tetragonal magnesium manganese silicide (MgMnSi) [No. 129], (100) facet, thickness t = 7.6 Å by LDA (remark: doubtful: it includes the strain energy of another functional's geometry) → surface formation energy 1.8 J/m^2
orthorhombic beryllium cadmium selenide (BeCdSe2) [No. 31], substitutional gold on the beryllium site, 1/8 substitution by PBEsol → theoretical widest band gap in the vicinity of the Fermi level 1.148 eV, theoretical highest occupied to lowest unoccupied eigenvalue gap 0.000 eV
NbMo3S4Se4 [P-6m2] by optB86b-vdW → D(E) averaged from about 0.4 eV below to about 0.4 eV above EF 0.233 states/eV per atom
monoclinic strontium indium oxide (Sr7In3O2) [No. 10], substitutional tin on the indium site (next to 2 In and 10 Sr), 1/6 substitution by LDA (remark: doubtful: it includes the strain energy of another functional's geometry) → energy of substitution -0.7 eV
monoclinic Zn6TeSe5 [No. 5] by HSE06 → photon energy at which the absorption coefficient reaches 10 μm⁻¹ 3.272 eV, R(589 nm) 26.48 %, n(589 nm) 3.116, extinction coefficient k at 589 nm 0.107, n(193 nm) 2.048, extinction coefficient k at 193 nm 2.506
cubic niobium(II) oxide (NbO) [No. 221], (110) facet, thickness t = 3.9 Å by PBEsol → D(E) averaged from about 0.2 eV below to about 0.2 eV above EF 0.821 states/eV per atom
monoclinic francium mercury arsenide (Fr4HgAs2) [No. 12] by r2SCAN → V/N 50 Å³ per atom
V8Pt [I4/mmm], (101) surface, 5.7 Å film by r2SCAN → theoretical energy band gap 0.0 eV